{"compound": "trigonal BaTi(PO4)2", "space_group": "P-3m1", "method": "DFT-r2SCAN", "incompressibility [GPa]": 80}
{"compound": "trigonal Sr5Nb4O15", "space_group": "P-3c1", "method": "DFT-r2SCAN", "incompressibility [GPa]": 132}
{"compound": "AgGa(SeO4)2", "space_group": "R-3", "method": "r²SCAN+rVV10", "incompressibility [GPa]": 54}
{"compound": "ThGeTe", "space_group": "I4/mmm", "method": "DFT-r2SCAN", "incompressibility [GPa]": 78}
{"compound": "hexagonal ZrMn6Ga2Sn4", "space_group": "P6/mmm", "method": "DFT-r2SCAN", "incompressibility [GPa]": 80}
{"compound": "InGaAsP", "space_group": "R3m", "method": "r²SCAN+rVV10", "incompressibility [GPa]": 70}
{"compound": "cubic In8BiP7", "space_group": "F-43m", "method": "r²SCAN+rVV10", "incompressibility [GPa]": 64}
{"compound": "V4GaSnC2", "space_group": "P-6m2", "method": "DFT-r2SCAN", "incompressibility [GPa]": 167}
{"compound": "tetragonal Ti3Mn2Hg", "space_group": "P4/mmm", "method": "DFT-r2SCAN", "incompressibility [GPa]": 90}
{"compound": "monoclinic HgAu2SiSe2S2", "space_group": "C2", "method": "DFT-r2SCAN", "incompressibility [GPa]": 34}
{"compound": "triclinic MgCrV(PO4)2F2", "space_group": "P-1", "method": "r²SCAN+U", "incompressibility [GPa]": 105}
{"compound": "cubic MgCr2S4 (magnesium thiochromite)", "space_group": "Fd-3m", "method": "r²SCAN+rVV10", "incompressibility [GPa]": 91}
{"compound": "SrMg2P2", "space_group": "P-3m1", "method": "DFT-r2SCAN", "incompressibility [GPa]": 58}
{"compound": "tetragonal Cu2BeGeS4", "space_group": "I-4", "method": "DFT-r2SCAN", "incompressibility [GPa]": 89}
{"compound": "orthorhombic Mn2CoB2", "space_group": "Cmmm", "method": "DFT-r2SCAN", "incompressibility [GPa]": 219}
{"compound": "η-manganese(II) nitride", "space_group": "I4/mmm", "method": "DFT-r2SCAN", "incompressibility [GPa]": 138}
{"compound": "MnFeB2", "space_group": "Amm2", "method": "DFT-r2SCAN", "incompressibility [GPa]": 240}
{"compound": "Y2MnRu3", "space_group": "P63/mmc", "method": "DFT-r2SCAN", "incompressibility [GPa]": 135}
{"compound": "ZrNF", "space_group": "P21/c", "method": "DFT-r2SCAN", "incompressibility [GPa]": 162}
{"compound": "Li2ThN2", "space_group": "P-3m1", "method": "DFT-r2SCAN", "incompressibility [GPa]": 120}
{"compound": "trigonal AgPt2Se3", "space_group": "P-3m1", "method": "r²SCAN+rVV10", "incompressibility [GPa]": 72}
{"compound": "L10 CrPt", "space_group": "P4/mmm", "method": "DFT-r2SCAN", "incompressibility [GPa]": 197}
{"compound": "rhombohedral Ti3NbC2", "space_group": "R-3m", "method": "DFT-r2SCAN", "incompressibility [GPa]": 159}
{"compound": "MgCd2Te3", "space_group": "Cc", "method": "r²SCAN+rVV10", "incompressibility [GPa]": 41}
{"compound": "sulvanite Cu3VS4", "method": "r²SCAN+rVV10", "incompressibility [GPa]": 50}
{"compound": "hexagonal SrAgP", "space_group": "P63/mmc", "method": "DFT-r2SCAN", "incompressibility [GPa]": 62}
{"compound": "KSb2Se4", "space_group": "P-1", "method": "DFT-r2SCAN", "incompressibility [GPa]": 15}
{"compound": "cubic Eu3CdO", "space_group": "Pm-3m", "method": "DFT-r2SCAN", "incompressibility [GPa]": 47}
{"compound": "orthorhombic Sr2Ni8P", "space_group": "Amm2", "method": "DFT-r2SCAN", "incompressibility [GPa]": 119}
{"compound": "tetragonal Fe2GaSi", "space_group": "P4/mmm", "method": "DFT-r2SCAN", "incompressibility [GPa]": 235}
{"compound": "anti-ThCr2Si2-type La2BiO2", "method": "DFT-r2SCAN", "incompressibility [GPa]": 64}
{"compound": "orthorhombic Y3GaO6", "space_group": "Cmc21", "method": "DFT-r2SCAN", "incompressibility [GPa]": 150}